Simulation summary

[HSE06 hybrid DFT] quartz (silicon dioxide) (P3221), defect pair of an arsenic dopant on a silicon site and a fluorine dopant on an oxygen site, charge +1, spin 1/2, about C1 symmetry, nucleus: F with 1 Si at 1.58 Å, part of the defect, 2.97 Å from the atom with the most spin (remark: this charge is never the stable one): site spin magnetisation (Voronoi-cell integration) = 0.001 electrons
[HSE06 hybrid DFT] monoclinic hafnium dioxide, defect pair of a silicon dopant on a hafnium site and a vacant hafnium site, charge -3, spin 1/2, about C1 symmetry, nucleus: Si with 4 O at 1.58 to 1.72 Å and 1 Hf at 2.84 Å, part of the defect, 3.41 Å from the atom with the most spin: site spin magnetisation (Voronoi-cell integration) = 0.000 electrons